Simulation summary

| crystal | space group | functional | result |
|---|---|---|---|
| MgTi4N5 | I4/m | r²SCAN, at 300 K with vibrations | V(300 K) from r2SCAN with phonon contributions 9.61 A^3/atom |
| Sr2PdZn | R3m | r²SCAN+rVV10 | V/N 32.7 A^3/atom |